Calculated properties

amorphous InGaZnO4 of low density (5.24 g/cm³), O atom (bonded to 1 In, 1 Ga and 1 Zn; to 1 In, 1 Ga and 2 Zn without the defect; 2.16 Å from the defect) at an O vacancy (charge 0; the missing O was bonded to 2 In and 1 Ga; nearest metals In at 1.7 Å, In at 1.8 Å, Ga at 2.2 Å, Ga at 2.9 Å and In at 3.4 Å) by r2SCAN meta-GGA (remark: such values missed their lab check; a learned potential made the glass; the sign means little, as η is near 1) → ¹⁷O quadrupolar coupling constant C_Q -3.29 MHz, η$_{Q}$ 0.93